[HSE06 on r²SCAN geometries] InGaZnO4 (amorphous, low density, 4.75 g/cm³), O atom (bonded to 1 In, 1 Ga and 1 Zn; 3.92 Å from the defect) (the higher in coupling of 2 such) at interstitial H (charge +1; as a hydroxyl; nearest metals Zn at 2.5 Å, Ga at 2.6 Å, Zn at 2.6 Å, In at 2.6 Å and In at 2.8 Å) (remark: such values missed their lab check; a learned potential made the glass): electric quadrupole coupling constant C_Q of the O-17 nucleus = 4.45 MHz